First-principles data

Formula, Space group, Functional, E_form [eV per atom]
Bi5Al3Br12, "R-3c, No. 167", r²SCAN+rVV10, -0.90